PbSn₃Au₂Sr₃ (P1, triclinic), ordered Cm structure with 67% unlike-atom pairs
functional: hybrid DFT (HSE06)
remark: doubtful: it includes the strain energy of another functional's geometry
total energy minus that of the Cm configuration in which 33% of pairs are unlike: -9.409 meV/atom